With HSE06+D3(BJ), we obtain for Br substituting for S (site 2 of 3) in WMoS3Se [P-3m1] (1 in 18) (remark: doubtful) a total spin moment m_s of the cell of 0.500 μB and a maximum local spin moment of 0.083 μB.